Calculated properties

model SiOCH: methylated a-SiO₂, 2.8 Si-CH₃ nm⁻², 1.4 OH nm⁻², reaction GeH4 → GeH3* + H* (with the H going to the surface's O, opening one of the surface's Si-O bonds), 10 Pa gas pressure, 1.45 nm² cell by transition-state theory on optB88-vdW//r²SCAN+rVV10 (remark: r2SCAN+rVV10 missed its lab check on sticking probabilities; a lower path may exist; one patch of a glass that a learned potential made; the slab may have a lower form; with estimated vibrations) => base-10 logarithm of the unimolecular rate constant from the adsorbed state in s⁻¹ at 250 °C -15.1